[rev-vdW-DF2] PtS4Ti [P-3m1, trigonal]: calculated E_gap (HOMO-LUMO) = 0.052 eV
[DFT-r2SCAN] Y2ZnSn [P21/m], (010) surface, 4.2 Å film: mean NN distance = 2.809 Å, geometric slab thickness excluding atomic radii = 2.133 Å, shortest interatomic contact = 2.734 Å
[DFT-PBEsol] CdMn4Ta [F-43m, cubic]: total magnetic moment per atom = 0.37 μB per atom
[DFT-r2SCAN] Zr8Ga4CN3 [P-3m1], neutral Zr vacancy (site 1 of 4), 48-atom cell: avg. 1NN radial relaxation around the defect (+ outward, − inward) = 0.189 Å, maximum host-atom displacement Δr_max = 0.602 Å
[vdW-DF2] kesterite-type Cu2S4SnZn, Sc substitutional on Zn (Sc_Zn), sublattice concentration 1/4 (remark: doubtful: it includes the strain energy of another functional's geometry): substitutional energy = -2.47 eV
[TASK] Al4AsGa2Sb5 [P3m1, trigonal], neutral Al vacancy (V_Al) (site 2 of 4), 36-atom host supercell: highest spin moment of any atom = 0.110 Bohr magnetons
[r2SCAN+D4] CuFHO [P21/c, monoclinic], Ag substitutional on Cu (Ag_Cu), sublattice concentration 1/8 (remark: doubtful): calculated largest energy gap near the Fermi level = 1.717 eV
[DFT-r2SCAN] AsNb2Ti [P1, triclinic], neutral Ti vacancy (V_Ti), 32-atom simulation cell, with respect to the elemental phases: E_f = 2.67 eV
[PET-OMat-S (machine-learned potential)] RbScTe2 [R-3m, rhombohedral]: stiffness matrix element C44 = 18.51 GPa, νH = 0.248, polycrystalline longitudinal elastic wave velocity vl = 3.375 km/s, transverse acoustic velocity vT in polycrystalline form = 1.953 km/s, Debye temperature from elastic constants = 197.7 K
[BEEF-vdW] BaBiCuTe3 [P-1, triclinic], Pb substitutional on Bi (Pb_Bi), sublattice concentration 1/6 (remark: doubtful: it includes the strain energy of another functional's geometry): substitutional energy = -0.32 eV
[DFT-r2SCAN] Co4Ni2Ru [I4mm, tetragonal], (1 0 0) face, 5.0-Å-thick slab (remark: doubtful: the cells may differ in a second way, such as a distortion that only some of them made, so their differences needn't come from the stated change): E_surf = 2.37 J m-2
[r2SCAN+SOC] Ag4Pt5 [I4/mmm, tetragonal], (1 1 0) face, 12.0-Å-thick slab: workfunction = 4.84 eV